{"formula": "copper sesquioxide", "sg": "Ia-3", "xc": "r2SCAN meta-GGA", "Cu-projected ⟨ωph⟩ [cm-1]": 237, "O-projected ⟨ωph⟩ [cm-1]": 410}
{"formula": "BaCa2As2", "sg": "P-3m1", "xc": "r2SCAN+rVV10", "Ba-projected ⟨ωph⟩ [cm-1]": 78, "Ca-projected ⟨ωph⟩ [cm-1]": 176, "As-projected ⟨ωph⟩ [cm-1]": 126}
{"formula": "Rb2PbPuSe4", "sg": "P2/m", "xc": "r2SCAN+rVV10", "Rb-projected ⟨ωph⟩ [cm-1]": 78, "Pb-projected ⟨ωph⟩ [cm-1]": 61, "Pu-projected ⟨ωph⟩ [cm-1]": 92, "Se-projected ⟨ωph⟩ [cm-1]": 117}
{"formula": "Ca2MnN3", "sg": "C2/c", "xc": "r2SCAN meta-GGA", "Ca-projected ⟨ωph⟩ [cm-1]": 202, "Mn-projected ⟨ωph⟩ [cm-1]": 350, "N-projected ⟨ωph⟩ [cm-1]": 452}
{"formula": "Cu2RhF6", "sg": "Pnnm", "xc": "r2SCAN meta-GGA", "Cu-projected ⟨ωph⟩ [cm-1]": 164, "Rh-projected ⟨ωph⟩ [cm-1]": 243, "F-projected ⟨ωph⟩ [cm-1]": 291}
{"formula": "Th3P4-type trihafnium tetranitride", "xc": "r2SCAN meta-GGA", "Hf-projected ⟨ωph⟩ [cm-1]": 154, "N-projected ⟨ωph⟩ [cm-1]": 519}
{"formula": "stannite copper cadmium germanium selenide", "sg": "I-42m", "xc": "r2SCAN meta-GGA", "phonon band centre [cm-1]": 142, "Debye temperature ΘD based on the mean phonon frequency ⟨ω⟩ [K]": 273, "largest gap in the phonon spectrum [cm-1]": 46, "zero-point energy [meV per atom]": 26.5, "constant-volume specific heat capacity at 298 K [kJ/(kg K)]": 0.303}
{"formula": "Eu2PdH4", "sg": "Pnma", "xc": "r2SCAN meta-GGA", "Eu-projected ⟨ωph⟩ [cm-1]": 83, "Pd-projected ⟨ωph⟩ [cm-1]": 103, "H-projected ⟨ωph⟩ [cm-1]": 777}
{"formula": "indium β-alumina (InAl11O17)", "xc": "r2SCAN meta-GGA", "In-projected ⟨ωph⟩ [cm-1]": 48, "Al-projected ⟨ωph⟩ [cm-1]": 448, "O-projected ⟨ωph⟩ [cm-1]": 521}
{"formula": "Sm4O4Se3", "sg": "Amm2", "xc": "r2SCAN meta-GGA", "Sm-projected ⟨ωph⟩ [cm-1]": 136, "O-projected ⟨ωph⟩ [cm-1]": 410, "Se-projected ⟨ωph⟩ [cm-1]": 131}
{"formula": "FePdOTe", "sg": "P4/nmm", "xc": "r2SCAN meta-GGA", "Fe-projected ⟨ωph⟩ [cm-1]": 193, "Pd-projected ⟨ωph⟩ [cm-1]": 116, "O-projected ⟨ωph⟩ [cm-1]": 363, "Te-projected ⟨ωph⟩ [cm-1]": 99}
{"formula": "BaAu2SnSe4", "sg": "I222", "xc": "r2SCAN+rVV10", "Ba-projected ⟨ωph⟩ [cm-1]": 65, "Au-projected ⟨ωph⟩ [cm-1]": 72, "Sn-projected ⟨ωph⟩ [cm-1]": 141, "Se-projected ⟨ωph⟩ [cm-1]": 143}